DFT results

With rev-vdW-DF2, we obtain for CO2 adsorbed on bare Rh(111) (coverage 1.01 per nm², intact) a shortest bond from adsorbate C to surface Rh of 2.06 Å.